NbTaSi2 in P4/mmm by PET-OMat-S (machine-learned potential) => bulk modulus 145 GPa
KCl (potassium chloride) by SevenNet-0 (machine-learned potential) => bulk modulus 13 GPa; vs observed: bulk modulus 17.4 GPa (ultrasonic)
Mg4SSe2Te in P3m1 by MACE-MPA-0 (machine-learned potential) => bulk modulus 46 GPa
ZnFe2Se4 in Fd-3m by PET-OMat-S (machine-learned potential) (remark: not the ground state) => bulk modulus 66 GPa
Li2TaAsO6 in R-3 by GGA-PBE => bulk modulus 161 GPa
B2CoNi in P4/mmm by MACE-MPA-0 (machine-learned potential) => bulk modulus 364 GPa
TaMoN in R3m by GGA-PBE => bulk modulus 282 GPa
MgTiB4 in Pmmm by SevenNet-0 (machine-learned potential) => bulk modulus 202 GPa